DFT results

formula, system, theory, remark, result
molecular O₂ interstitial defect in amorphous InZnO (In/Zn = 5/1), "ε_F at the CBM, chemical potential taken from O₂ gas", HSE06 (relaxed in HSE06), "a learned potential made the glass; not checked against measurements, and a related check on crystals missed; without dispersion", formation energy SD over void-adjacent sites (net charge 0) 0.27 eV; formation energy SD over void-adjacent sites (net charge -1) 0.38 eV; formation energy SD over void-adjacent sites (net charge -2) 0.40 eV
single N₂ molecule in an interstitial position in low-density (5.24 g/cm³) amorphous InGaZnO₄, "ε_F at the CBM, chemical potential taken from N₂ gas", HSE06 hybrid DFT, a learned potential made the glass; not checked against measurements; without dispersion, formation energy SD over void-adjacent sites (net charge 0) 0.15 eV
an interstitial N2 molecule in amorphous In-Ga oxide (In:Ga = 1:5), "Fermi level at the conduction band minimum, against N2 gas", DD-PBE0, a learned potential made the glass; not checked against measurements; without dispersion, formation energy SD over void-adjacent sites (net charge 0) 0.36 eV
one excess H2O in molecular or dissociated (2 OH) form in a-InGaZnO (In/Ga/Zn = 4/1/1), "Fermi level at the conduction band minimum, against water vapour", HSE06 (relaxed in HSE06), "a learned potential made the glass; not checked against measurements, and a related check on crystals missed; without dispersion", "standard deviation over sites beside voids of the formation energy (charge 0, as two hydroxyls) 0.43 eV; standard deviation over sites beside voids of the formation energy (charge 0, as a whole molecule) 0.28 eV"
one excess H2O in molecular or dissociated (2 OH) form in a-InGaZnO (In/Ga/Zn = 2/3/1), "Fermi level at the conduction band minimum, against water vapour", HSE06 (relaxed in HSE06), "a learned potential made the glass; not checked against measurements, and a related check on crystals missed; without dispersion", "standard deviation over sites beside voids of the formation energy (charge 0, as two hydroxyls) 0.42 eV"
molecular H₂ interstitial defect in amorphous InZnO (In/Zn = 1/3), "ε_F at the CBM, chemical potential taken from H₂ gas", r2SCAN meta-GGA, a learned potential made the glass; not checked against measurements, standard deviation σ of the defect formation energy over sites neighbouring voids for intact H₂ in the 0 charge state 0.21 eV
interstitial O₂ in a-InGaZnO with In:Ga:Zn = 10:1:1, "ε_F at the CBM, chemical potential taken from O₂ gas", r2SCAN meta-GGA, "a learned potential made the glass; not checked against measurements, and a related check on crystals missed; without dispersion", formation energy SD over void-adjacent sites (net charge 0) 0.38 eV; formation energy SD over void-adjacent sites (net charge -1) 0.21 eV; formation energy SD over void-adjacent sites (net charge -2) 0.36 eV
interstitial H₂ in a-InGaZnO with In:Ga:Zn = 2:2:1, "ε_F at the CBM, chemical potential taken from H₂ gas", DD-PBE0, a learned potential made the glass; not checked against measurements, standard deviation σ of the defect formation energy over sites neighbouring voids for intact H₂ in the 0 charge state 0.12 eV
one excess H2O in molecular or dissociated (2 OH) form in a-InGaZnO (In/Ga/Zn = 1/3/6), "Fermi level at the conduction band minimum, against water vapour", HSE06 hybrid DFT, "a learned potential made the glass; not checked against measurements, and a related check on crystals missed; without dispersion", "standard deviation over sites beside voids of the formation energy (charge 0, as two hydroxyls) 0.43 eV; standard deviation over sites beside voids of the formation energy (charge 0, as a whole molecule) 0.25 eV"
molecular N₂ interstitial defect in amorphous InZnO (In/Zn = 2/1), "ε_F at the CBM, chemical potential taken from N₂ gas", HSE06 hybrid DFT, a learned potential made the glass; not checked against measurements; without dispersion, formation energy SD over void-adjacent sites (net charge 0) 0.39 eV
interstitial H₂ in a-InGaZnO with In:Ga:Zn = 3:2:1, "ε_F at the CBM, chemical potential taken from H₂ gas", DD-PBE0, a learned potential made the glass; not checked against measurements, standard deviation σ of the defect formation energy over sites neighbouring voids for intact H₂ in the 0 charge state 0.12 eV
one added water molecule (whole or as two hydroxyls) in amorphous Ga-Zn oxide (Ga:Zn = 1:5), "Fermi level at the conduction band minimum, against water vapour", DD-PBE0, "a learned potential made the glass; not checked against measurements, and a related check on crystals missed; without dispersion", "standard deviation over sites beside voids of the formation energy (charge 0, as two hydroxyls) 0.34 eV; standard deviation over sites beside voids of the formation energy (charge 0, as a whole molecule) 0.28 eV"